alpha-AlF3, Au(Al) defect
functional: r2SCAN meta-GGA
remark: this charge state isn't settled
nearest-neighbour distance d_NN of Au (neighbour: F), charge -2: 2.04 Å
Au dopant offset from the lattice site at q = -2: 1.03 Å
nearest-neighbour distance d_NN of Au (neighbour: Al), charge -4: 2.27 Å
Au dopant offset from the lattice site at q = -4: 1.49 Å